- H/Si(100)-(2×1) (1 H per dimer atom) + HF (1.7 nm⁻²), recoil ejection of SiF2 from the surface, kick along the outward normal to the group SiF2 as a whole, which has 2 Si-Si bonds to the surface and whose Si lies 1.38 Å below the highest atom, 1.18 nm² cell at 0 K, one trajectory after a recoil of 5.86 eV: r2SCAN molecular dynamics force pulling the SiF2 back (at 13.3 fs) 2.89 eV/Å, force pulling the SiF2 back (at 26.8 fs) 3.44 eV/Å, force pulling the SiF2 back (at 46.3 fs) 3.23 eV/Å, force pulling the SiF2 back (at 77.8 fs) 1.44 eV/Å, force pulling the SiF2 back (at 136.3 fs) -0.07 eV/Å, force pulling the SiF2 back (at 200.8 fs) 0.05 eV/Å